First-principles data

a free-standing (001) film of 2 cation layers cut from polar orthorhombic (Pca21) HfO2, polar axis c, with 1 × (F⁻ added on the positive face and O replaced by F on the negative face) per 26 Å² cell, faces named by its polarization as cut; r²SCAN+rVV10 (remark: not checked against measurements; the film left that phase as it relaxed, and what it became depends on the search); average bond length in cation layer 1 from the positive polar surface: 2.029 Å; average bond length in cation layer 2 from the positive polar surface: 2.080 Å
freestanding ZrO₂ membrane with (111) faces and 5 cation layers, derived from the monoclinic P21/c polymorph, H₂O uptake: 2 per 49 Å² per face; r²SCAN+rVV10 (remark: not checked against measurements); ⟨d_bond⟩ in cation layer 1 from the surface (both faces averaged): 2.139 Å; ⟨d_bond⟩ in cation layer 2 from the surface (both faces averaged): 2.138 Å; ⟨d_bond⟩ in cation layer 3 from the surface (both faces averaged): 2.141 Å